Simulation summary

crystal  space group  system  functional  remark  result
4H-silicon carbide  -  B–C complex (B(Si)–C(Si)), 4H polytype, charge +1, C1 symmetry, local vibrational mode: the 5th highest of 5 found about its light atoms, mostly of atoms other than the defect's C and B, in a phonon gap  DFT-r2SCAN  the structure may be metastable in r2SCAN; the structure changed as it relaxed; further local modes may be missing  mode KE fraction on one C at 1.63 Å from defect B (higher of 2 values) 0.31; fraction of the mode's kinetic energy on a C atom 1.63 Å from the defect's B atom (smaller fraction of 2 such atoms) 0.16; modal kinetic energy fraction (one C at 1.85 Å from the defect C) 0.06; modal kinetic energy fraction (one C at 1.62 Å from the defect C) 0.06; fraction of the mode's kinetic energy localized on the defect's B atom 0.06; fraction of the mode's kinetic energy on a C atom 1.64 Å from the defect's B atom 0.05
(100) germanium with a 2×1 dimer reconstruction and every dimer atom singly H-terminated  -  etch step (*Ge)2(*GeH)GeH + H2O(g) → (*Ge)2(*GeH)Ge(OH) + H2(g) (H2O replacing H), periodic slab with a lateral area of 1.28 nm²  transition-state theory on HSE06-D3(BJ)//r2SCAN+rVV10 with a CCSD(T) cluster correction  r2SCAN+rVV10 missed its lab check on barriers  log₁₀[r(1 Torr, 25 °C)/s⁻¹] for reaction from the gas phase (r per free site) -29.4; log₁₀[r(1 Torr, 250 °C)/s⁻¹] for reaction from the gas phase (r per free site) -15.6; log₁₀[r(1 Torr, 600 °C)/s⁻¹] for reaction from the gas phase (r per free site) -8.0; log10 k (k in s⁻¹, reaction from the adsorbed state, 25 °C) -23.7; log10 k (k in s⁻¹, reaction from the adsorbed state, 250 °C) -8.7
amorphous InZnO_x (In/Zn = 1/3)  -  O atom (bonded to 1 In and 3 Zn; 3.32 Å from the defect) at an O vacancy (charge 0; the missing O was bonded to 2 In and 2 Zn; nearest metals In at 1.7 Å, Zn at 2.3 Å, In at 2.5 Å, Zn at 2.6 Å and Zn at 3.1 Å)  HSE06 on r2SCAN geometries  such values missed their lab check; a learned potential made the glass; it may ionize in a larger cell; includes a lasting rearrangement of the glass  electric quadrupole coupling constant C_Q of the O-17 nucleus -2.07 MHz
gaseous AlMe3(NHMe2)  -  name: (dimethylamine)trimethylaluminium  ωB97M-V//ωB97X-D3(BJ)  -  C 2p contribution to the orbital from which the electron is removed in vertical ionisation 77 %; Al 3p contribution to the orbital from which the electron is removed in vertical ionisation 9 %; H 1s contribution to the orbital from which the electron is removed in vertical ionisation 6 %; C 2s contribution to the orbital from which the electron is removed in vertical ionisation 6 %; root-mean-square orbital radius r_rms of the electron removed by vertical ionization 1.9 angstrom
clean Si(001)-2×1 with +3.0% in-plane biaxial strain  -  reaction Ge2H6(g) → GeH3* + GeH3* (dissociative adsorption; the two halves go to facing atoms of two dimer rows) at whichever two nearby dimer atoms give the lowest path (bare Si and bare Si), 2.51 nm² slab cell  r2SCAN+rVV10  the path was followed in a higher electronic state  ZPE correction to the reaction energy, separated reactants → product 0.04 eV
Ga₂O₃ in the amorphous phase  -  O atom (neighbours Ga at 1.82 Å (which has 4 O), Ga at 1.82 Å (4 O); H at 1.94 Å; 1.94 Å from the defect) with the most spin in its sphere at interstitial H (charge 0; as H on metal; nearest metals Ga at 1.8 Å, Ga at 2.5 Å, Ga at 2.5 Å, Ga at 2.8 Å and Ga at 3.0 Å)  DFT-r2SCAN  a learned potential made the glass; this form is never the stable one in HSE06  ¹⁷O Fermi contact term -72.0 MHz; ¹⁷O HFC tensor principal value of least magnitude -13.0 MHz; principal ¹⁷O HFCC (middle in magnitude) -13.0 MHz; ¹⁷O hyperfine principal value (largest in magnitude) -192 MHz
Si–Si oxidation by HO₂⁻(aq) in silicon modeled as the Si(OH)₃-SiH₃ cluster  -  microsolvated by 4 additional H2O, c(etchant) = 1 mol/L, oxidation in multiple steps  ωB97M-V/SMD//B3LYP-D4  this method missed its lab check; the change with temperature is unreliable  maximum Gibbs energy rise from the reactants or any minimum to a later transition state at 80 °C 42.4 kJ/mol; per-bond log10 TST rate (rate in s⁻¹) for 1 M etchant at T = 80 °C 6.6
reaction cymene* → cyclo[C(CH(CH3)2)CHCHC(CH2)CHCH]* + H* on Ru(0001)  -  cymene: p-cymene  harmonic transition-state theory on r2SCAN+rVV10//rev-vdW-DF2  the same calculation in rev-vdW-DF2 missed its lab check on barriers  log10 of the forward rate constant in s⁻¹ at 200 °C 11.9; log10 of the forward rate constant in s⁻¹ at 300 °C 12.1; log10 of the forward rate constant in s⁻¹ at 400 °C 12.3; log10 of the reverse rate coefficient in s⁻¹ per surface site at 300 °C, for unit coverages of the reacting species 5.9; log10 of the probability of reaction per surface impingement from the gas at 300 °C 0.0
bare Mo(110)  -  C atom (in C4H4S; bonded to H and 2 C, and to Mo of the surface; C-C 1.43 Å, C-surface Mo 2.59 Å) of reacted thiophene (rearranged), coverage 0.89 per nm²  PBEsol ΔSCF on r2SCAN+rVV10 geometries  its lab check passed, but had no case like this; other products may be lower  E_B(C 1s) (E_F = 0, calibrated to one experimental line) 284.64 eV
4-formula-unit SrTiO₃ perovskite supercell with 3 Ba substituted for Sr  -  lowest arrangement found, (110) film at -2% biaxial strain, space group Pmm2, pseudocubic axes a ≤ b  DFT (LDA)  the same calculation in PBEsol on the r2SCAN+rVV10 structure missed its lab check; for one orientation of the dopants  optical relative permittivity parallel to a 6.29; ε_∞ along b 6.29; c-axis electronic dielectric constant 6.55
dissociative electron capture by gaseous AlBr₃(CO) to form atomic bromine and AlBr₂(CO)⁻ (a loose cluster of fragments)  -  -  CCSD(T)//ωB97X-D3(BJ)  not checked against measurements  thermodynamic threshold energy at 0 K 2.05 eV
one F atom on free-standing graphene with a single C vacancy  -  -  rev-vdW-DF2 on r2SCAN+rVV10 geometries  barely checked against measurements  adsorption energy at the most favorable site (isolated-atom reference, positive if exothermic) 4.91 eV; energy relative to ½ F2 (at its deepest site) -3.74 eV
titanium nitride  Fm-3m, No. 225  Pt-on-Ti substitution (Pt(Ti))  optB86b-vdW on r2SCAN geometries  not checked against measurements  dissolution energy of Pt with elemental bulk Pt and Ti as reference states 7.48 eV
corundum (alumina)  -  C–O complex (C(Al)–Oᵢ), charge -3, C1 symmetry, local vibrational mode: the 3rd highest of 3  RPBE at r2SCAN's lattice  its lab check passed, but had no case like this  ν_harm 985 cm^-1
amorphous SiO₂ with 4.1 OH per 100 Å² of surface  -  reaction [C2H3O2]* + HfCpCl3 → Cl* + [C2H3O2]Hf(C5H5)Cl2 (HfCpCl3 = trichloro(cyclopentadienyl)hafnium) at a full inhibitor layer of acetic acid (bound by AcOH + OH* → C2H3O2* + H2O; 3.4 per nm²), lateral cell area: 1.45 nm²  ωB97M-V//r2SCAN+rVV10  not checked against measurements; one patch of a glass that a learned potential made; the slab has a lower form  E(adsorbed products) − E(separated reactants) -0.88 eV; ΔE_rxn (separated reactants → separated products) 0.28 eV
the reaction SiFCH3* → CH3* + SiF* on Si-terminated NiSi2(111)  -  -  rev-vdW-DF2  not checked against measurements  ΔE of reaction with adsorbates at infinite separation -0.11 eV
pair of neutral O and Rb atoms in vacuum  -  spin-polarized (unrestricted), lowest state found  scalar-relativistic r2SCAN  -  net number of unpaired electrons at 1 Å 1; net number of unpaired electrons at 1.1 Å 1; net number of unpaired electrons at 1.2 Å 1; net number of unpaired electrons at 1.3 Å 1; net number of unpaired electrons at 1.4 Å 1; net number of unpaired electrons at 1.5 Å 1
third transition state in the aqueous cleavage of the Si-N bond of Si(NH2)2(OH)-NHSiH3 (a cluster model of silicon nitride) by H2O2 (keeping its O-O bond)  -  3 further explicit waters, etchant at 1 mol/L, associative path; at this point: H transfer  B3LYP-D4/C-PCM  -  r(Si–N_leaving) 1.997 angstrom; magnitude of the imaginary frequency ν‡ 557 cm^-1
gas-phase dissociation iPr-amd → (CH3)2CHNC(CH3)NC(CH3)2 + H  -  parent molecule: the neutral radical of the N,N'-diisopropylacetamidinato ligand  r2SCAN-D4//ωB97X-D3(BJ)  not checked against measurements  D_0 1.46 eV
the gas-phase dissociation ZrMeCl → ZrMe + Cl  -  -  CCSD(T)//ωB97X-D3(BJ)  not checked against measurements; a ground state's spin is unsure; spin-contaminated  D_0 5.08 eV
MoCl4  P-31m  -  r2SCAN+rVV10//rev-vdW-DF2  has imaginary modes; open d shells are described poorly without a U; on a k-mesh that can miss the band edges  computed bandgap 0.34 eV
amorphous InGaZnO4 (cooled at 3 K/ps)  -  In atom (bonded to 6 O; 3.90 Å from the defect) (the higher in coupling of 2 such) at an O vacancy holding one H (charge -1; as H on metal; the missing O was bonded to 1 In, 1 Ga and 1 Zn; nearest metals In at 1.7 Å, Ga at 1.8 Å, Zn at 2.1 Å, Zn at 2.8 Å and Ga at 3.1 Å)  LAK on r2SCAN geometries  such values missed their lab check, which had only other elements; a learned potential made the glass; metals trap two of the electrons, and in HSE06 such forms are almost never as stable as charge +1  ¹¹⁵In C_Q 220 MHz
YPdSi  Pmmn, No. 59  r²SCAN meta-GGA geometry, axes labelled b, c, a from longest to shortest  DFT-r2SCAN  -  ballistic-limit conductance per cross-sectional area, current crossing the (001) plane 0.200 ×10¹⁵ S/m²; ballistic-limit conductance per cross-sectional area, current crossing the (100) plane 0.382 ×10¹⁵ S/m²; ballistic-limit conductance per cross-sectional area, current crossing the (010) plane 0.276 ×10¹⁵ S/m²; ballistic-limit conductance per cross-sectional area, current crossing the (110) plane 0.369 ×10¹⁵ S/m²; ballistic-limit conductance per cross-sectional area, current crossing the (101) plane 0.346 ×10¹⁵ S/m²; ballistic-limit conductance per cross-sectional area, current crossing the (011) plane 0.239 ×10¹⁵ S/m²
uncovered MgO (100) crystal face  -  etch step CH3Cl(g) → CH3 (on 1 O) + Cl (on 1 Mg) (CH3Cl breaking its C-Cl bond), periodic slab with a lateral area of 1.41 nm²  transition-state theory on HSE06-D3(BJ)//r2SCAN+rVV10  not checked against measurements  log₁₀[r(1 Torr, 25 °C)/s⁻¹] for reaction from the gas phase (r per free site) -20.8; log₁₀[r(1 Torr, 250 °C)/s⁻¹] for reaction from the gas phase (r per free site) -10.7; log₁₀[r(1 Torr, 600 °C)/s⁻¹] for reaction from the gas phase (r per free site) -5.1; log10 k (k in s⁻¹, reaction from the adsorbed state, 25 °C) -18.2; log10 k (k in s⁻¹, reaction from the adsorbed state, 250 °C) -5.1; log10 k (k in s⁻¹, reaction from the adsorbed state, 600 °C) 1.9